Simulation summary

| Formula | Symmetry | Case | Functional | Remark | Highest zone-center phonon [cm⁻¹] |
|---|---|---|---|---|---|
| CaCdMo2O8 | I-4, #82 | - | GGA-PBEsol | without LO-TO splitting | 864 |
| C2H6N4Se2 | P21/c, #14 | at p = 3 GPa | HSE06+D3 | without LO-TO splitting | 3444 |
| Pd6PTe2 | I4mm, #107 | - | PET-MAD-S 1.6 (machine-learned potential) | without LO-TO splitting | 223 |
| NbCoCu4 | F-43m, #216 | - | HSE06 | doubtful: a missing or small moment may come from starting with too little spin, or none; without LO-TO splitting | 400 |